Calculated properties

Sb4Se3Te3 (space group P-1); PBE+D3(BJ) (remark: doubtful: it relaxed to a cell whose proportions differ from the given one's by over 8%); volume: 28.9 Å³/atom
ordered AlP0.5As0.5 (space group #156), under biaxial strain of -1.5% in the (11-20) plane; DFT (PBEsol); orientationally averaged effective hole mass (harmonic average): 0.359 m₀; strain energy: 4.825 meV/atom; mean in-plane normal stress in the tension-positive convention: -2.332 GPa